First-principles data

BN (space group F-43m), Ni on B's site, charge -1, spin 1, about Cs symmetry, nucleus: B with 4 N at 1.50 to 1.59 Å, 2.54 Å from the atom with the most spin, mean of 2 alike by HSE => quadrupole coupling eQVzz/h of ¹¹B -0.60 MHz, field-gradient asymmetry η 0.58, net spin on the atom (in its Voronoi cell) 0.007 electrons, net s spin on the atom (in its PAW sphere) 0.001 electrons, net p spin on the atom (in its PAW sphere) 0.002 electrons